- InGa6P7 (space group P1, no. 1), neutral P-site vacancy (site 3 of 4), 28-atom cell: PBEsol+D3 (remark: doubtful: the moment doesn't fit the electron count, so bands are partly filled on this k-mesh) total spin moment per cell 0.582 μ_B, largest atomic spin magnetic moment 0.084 μ_B
- Ba2PbB6O12 (space group R-3, no. 148), neutral B-site vacancy, 42-atom cell: GGA-PBEsol total spin moment per cell 1 μ_B, largest atomic spin magnetic moment 0.327 μ_B
- Na2SnBr4 (space group Cmmm), In substituting for Sn, 1 in 4: r2SCAN+rVV10 total spin moment per cell 1 μ_B, largest atomic spin magnetic moment 0.398 μ_B
- Ba2V3O9 (space group P21, no. 4), Cr-on-vanadium substitution (site 3 of 3), 1 in 6: r²SCAN total spin moment per cell 3 μ_B